[G0W0 from r²SCAN (with r²SCAN's spin-orbit coupling added)] TlSeH in Cmc2₁, orthorhombic: smallest direct bandgap in single-shot GW (G₀W₀) with spin–orbit effects = 2.67 eV, calculated energy of the minimum direct gap above Eg in G₀W₀ with SO coupling = 0.24 eV
[G0W0 from r²SCAN (with r²SCAN's spin-orbit coupling added)] Ge-fresnoite (Ba₂TiGe₂O₈) in P4bm, tetragonal: smallest direct bandgap in single-shot GW (G₀W₀) with spin–orbit effects = 6.39 eV, calculated energy of the minimum direct gap above Eg in G₀W₀ with SO coupling = 0.10 eV
[G0W0 from r²SCAN (with r²SCAN's spin-orbit coupling added)] TlBiMo₂O₈ in Pccm, orthorhombic: smallest direct bandgap in single-shot GW (G₀W₀) with spin–orbit effects = 3.72 eV, calculated energy of the minimum direct gap above Eg in G₀W₀ with SO coupling = 0.00 eV
[G0W0 from r²SCAN (with r²SCAN's spin-orbit coupling added)] Pb₂WO₅ in C2/m, monoclinic: smallest direct bandgap in single-shot GW (G₀W₀) with spin–orbit effects = 4.82 eV, calculated energy of the minimum direct gap above Eg in G₀W₀ with SO coupling = 0.22 eV